{"compound": "(101) surface of α-cristobalite SiO₂ with a single-silanol density of 4.9 nm⁻²", "system": "C atom (in C5H13O2Si; bonded to 2 H and 2 C) of the adsorbed product of the step O-H* + Si(nPr)(OMe)3 → O-Si(nPr)(OMe)2* + MeOH, surface coverage 0.61 nm⁻²", "method": "r²SCAN ΔSCF on r²SCAN+rVV10 geometries", "remark": "not checked against measurements; the product may have lower forms", "core-level C 1s binding-energy shift (relative to C bonded to 2 H and 2 C in gaseous Si(nPr)(OMe)3) [eV]": -0.02, "initial-state part of the C 1s shift (relative to C bonded to 2 H and 2 C in gaseous Si(nPr)(OMe)3) [eV]": 0.59, "final-state (screening) part of the C 1s shift (relative to C bonded to 2 H and 2 C in gaseous Si(nPr)(OMe)3) [eV]": -0.61}